Computed values

Crystal & Space group & System & Theory & Remark & Most positive stable charge state [e] & Lowest stable defect charge state [e] \\
\hline
Zn7MgSe8 & #216 & H_{i}, atomically ordered alloy & HSE & a lower state may be missing & 1 & -1 \\